First-principles data

reaction RuO(dmpd)* → RuO* + dmpd* on Ru(10-11), dmpd: 2,4-dimethylpentadienyl by optB88-vdW//rev-vdW-DF2 (remark: the same calculation in rev-vdW-DF2 missed its lab check) -> energy barrier for the surface reaction from the adsorbed initial state 0.55 eV
elementary step CH3CHCH2* + * → CH3CCH2* + H* on Mo(110) by r2SCAN+rVV10//rev-vdW-DF2 (remark: the same calculation in rev-vdW-DF2 missed its lab check) -> energy barrier for the surface reaction from the adsorbed initial state 0.42 eV, transition-state energy relative to the gas-phase reactant -1.55 eV
conversion of the ring species cyclo[CCCH2CHCCHCH2CH]* to cyclo[CCCH2CHCCCH2CH]* with release of H* onto Ir(111) by optB88-vdW//rev-vdW-DF2 (remark: the same calculation in rev-vdW-DF2 missed its lab check) -> energy barrier for the surface reaction from the adsorbed initial state 0.70 eV
surface reaction Rh(acac)3(ads) → Rh(acac)2(ads) + acac(ads) on Rh(111) at an initial Si coverage of 10.2 nm⁻², 1.57 nm² cell, acac: acetylacetonate by optB88-vdW//rev-vdW-DF2 (remark: the same calculation in rev-vdW-DF2 missed its lab check on clean surfaces' barriers; the saddle is mainly another motion than the bond's breaking) -> energy barrier for the surface reaction from the adsorbed initial state 0.39 eV, transition-state energy relative to the gas-phase reactant -1.74 eV
MoOCl4* dissociation to MoOCl3* + Cl* over the hexagonal MoSi2(10-11) surface with Si termination by RPBE//rev-vdW-DF2 (remark: it probably has a faster way to split) -> energy barrier for the surface reaction from the adsorbed initial state 0.10 eV, transition-state energy relative to the gas-phase reactant -1.28 eV
the reaction Al(CH3CH(CH2)CH3)(dmap)* → Al(dmap)* + CH3CH(CH2)CH3* on Al/Ni-terminated NiAl(110), dmap: 1-dimethylamino-2-propoxide by r2SCAN+rVV10//rev-vdW-DF2 (remark: the same calculation in rev-vdW-DF2 missed its lab check) -> energy barrier for the surface reaction from the adsorbed initial state 1.08 eV
the reaction CH2CHCHCCH2* → CH2CCHCCH2* + H* on Ni/Si-terminated NiSi(010) (axes b < a < c) by rev-vdW-DF2 (remark: this method missed its lab check; only an estimate, as no saddle converged) -> energy barrier for the surface reaction from the adsorbed initial state 1.00 eV, transition-state energy relative to the gas-phase reactant -2.39 eV
reaction cyclo[CH(SiH)CHCHCHCH]* → cyclo[CH(Si)CHCHCHCH]* + H* on Si-terminated Mo3Si(110) by rev-vdW-DF2 (remark: this method missed its lab check; the top lies below the separated reactants or products) -> energy barrier for the surface reaction from the adsorbed initial state 0.18 eV
the reaction BCl* → B* + Cl* on Cu(111) by RPBE//rev-vdW-DF2 -> energy barrier for the surface reaction from the adsorbed initial state 1.87 eV
surface dissociation step Ti(NH3)Cl4* + * → Ti(NH3)Cl3* + Cl* on N/Ti-terminated TiN(100) by optB88-vdW//rev-vdW-DF2 (remark: the same calculation in rev-vdW-DF2 missed its lab check) -> energy barrier for the surface reaction from the adsorbed initial state 0.96 eV
*Al(CH3)2Cl → *Al(CH3)2 + *Cl on RuAl(100) (Al-terminated) by rev-vdW-DF2 (remark: this method missed its lab check) -> energy barrier for the surface reaction from the adsorbed initial state 0.54 eV, transition-state energy relative to the gas-phase reactant -1.24 eV
the reaction Cu(CH3N(CH3)CH2C(CH3)O)* → Cu* + CH3N(CH3)CH2C(CH3)O* on Al-terminated θ-CuAl2(001) by rev-vdW-DF2 (remark: this method missed its lab check; the saddle has no imaginary mode on a rigid slab) -> energy barrier for the surface reaction from the adsorbed initial state 0.37 eV